Calculated properties

r2SCAN with HSE06 band edges run on SSc₂Se₂ (C2/m, No. 12), zirconium incorporated on the scandium sublattice (Zr_Sc), site 4g at 0 0.34 0, in the growth that favours it most finished: formation energy (charge +1, Fermi level at VBM) = -1.13 eV, formation energy (charge 0, Fermi level at VBM) = 0.38 eV
DFT-r2SCAN run on BIr₆Zr₂ (Fm3̄m, No. 225) finished: average volume per atom = 14.6 Å³/atom